ordered Hf0.5Zr0.5O2 (#7), tungsten-on-hafnium substitution paired with a magnesium-on-hafnium substitution, polar orthorhombic phase, Hf and Zr in alternate (001) planes, charge -2, spin 1, about C1 symmetry, nucleus: Zr with 7 O at 2.03 to 2.26 Å, 3.4 Å from the atom with the most spin; HSE06 hybrid DFT (remark: not checked against measurements); ⁹¹Zr quadrupole coupling constant C_Q -19.6 MHz; η_EFG 0.82
otherwise H-covered Ge(001)-2×1, reaction SiH2Br2(g) → SiH2Br* + Br* (dissociative adsorption) at the two atoms of one dimer (bare Ge and bare Ge), 2.56 nm² cell; RPBE//r²SCAN+rVV10 (remark: not checked against measurements); binding energy before reaction (negative if bound) 0.04 eV; overall reaction energy, from the separated reactants to the product -0.90 eV